## W4IrPt3 (Fmm2)
SCAN results
remark: doubtful: it includes the strain energy of another functional's geometry
formation energy: -0.4 eV per atom

## ordered Ta0.5Nb0.5O2 (R3m)
rVV10 results
formation energy: -2.4 eV per atom

## Ti2ZrS (Cmcm)
PET-OMat-S (machine-learned potential) results
formation energy: -0.9 eV per atom

## Au7Co (I4/mmm)
DFT (r2SCAN) results
remark: doubtful: it includes the strain energy of another functional's geometry
formation energy: 0.1 eV per atom

## Ga3NbTi4 (I4/mmm)
DFT (LDA) results
formation energy: -0.5 eV per atom

## WNbSe4 (Pm)
r2SCAN+D3(BJ) results
formation energy: -0.8 eV per atom

## HfNa2Cs2Te4 (C222)
DFT (r2SCAN) results
formation energy: -1.2 eV per atom

## Hf5C4O (R-3m)
DFT (r2SCAN) results
remark: doubtful: two programs disagree under PBEsol
formation energy: -1.5 eV per atom

## MgNi8 (I4/mmm)
hybrid DFT (HSE06) results
formation energy: -0.1 eV per atom

## ZnH12TeO9 (R3)
hybrid DFT (HSE06) results
formation energy: -1.1 eV per atom

## C8O4Se2 (Pnnm)
r2SCAN+D3(BJ) results
formation energy: 0.0 eV per atom

## Al3BP4 (R3m)
DFT-PBEsol results
formation energy: -0.3 eV per atom

## GaAl4N2P3 (I-4m2)
rev-vdW-DF2 results
remark: doubtful: it includes the strain energy of another functional's geometry
formation energy: -0.7 eV per atom

## Cu6SbSn (P-6m2)
LAK results
remark: doubtful: it includes the strain energy of another functional's geometry
formation energy: 0.1 eV per atom

## IrSr3 (P6_322)
hybrid DFT (HSE06) results
formation energy: -0.1 eV per atom

## FeSc2BaO6 (R-3)
DFT (LDA) results
remark: doubtful: it includes the strain energy of another functional's geometry
formation energy: -2.9 eV per atom

## ZnGa2S2TeSe (P1)
rMS-RPBEl results
remark: doubtful: it includes the strain energy of another functional's geometry
formation energy: -0.5 eV per atom

## GaCo4Hf3 (P4/mmm)
mBEEF results
remark: doubtful: it includes the strain energy of another functional's geometry
formation energy: -0.5 eV per atom

## Cu2Ag8Mn (C2/m)
DFT (r2SCAN) results
formation energy: 0.1 eV per atom

## Ni5Sn (C2/m)
DFT (r2SCAN) results
formation energy: 0.0 eV per atom

## PbSi4C7 (Amm2)
DFT (LDA) results
remark: doubtful: it includes the strain energy of another functional's geometry
formation energy: 1.1 eV per atom

## Sn2Cd3Se2Te3 (C2/m)
MACE-MPA-0 (machine-learned potential) results
formation energy: -0.4 eV per atom

## BaSrCaLaTe4 (P2/m)
PET-OMat-S (machine-learned potential) results
formation energy: -1.7 eV per atom

## SnCd4SSe4 (R3m)
MACE-MPA-0 (machine-learned potential) results
remark: doubtful: it includes the strain energy of another functional's geometry
formation energy: -0.5 eV per atom

## magnesium indium selenide (MgIn2Se4) (Fd-3m)
MACE-MPA-0+D3(BJ) (machine-learned potential) results
formation energy: -0.7 eV per atom

## PtCr (P4/mmm)
DFT (LDA) results
remark: doubtful: it includes the strain energy of another functional's geometry
formation energy: -0.2 eV per atom

## Pb5SnS6 (C2/m)
WC results
formation energy: -0.6 eV per atom

## Sn2Rh (Fm-3m)
DFT (r2SCAN) results
formation energy: -0.4 eV per atom

## Hg6PbZnS8 (Pm)
hybrid DFT (HSE06) results
remark: doubtful: it includes the strain energy of another functional's geometry
formation energy: -0.3 eV per atom

## GaSnNi4Ti2 (P4/mmm)
DFT-PBEsol results
formation energy: -0.4 eV per atom

## Cr2Y2C3 (C2/m)
DFT (r2SCAN) results
formation energy: -0.4 eV per atom

## CuUSb (P6_3/mmc)
DFT (r2SCAN) results
remark: doubtful
formation energy: -0.2 eV per atom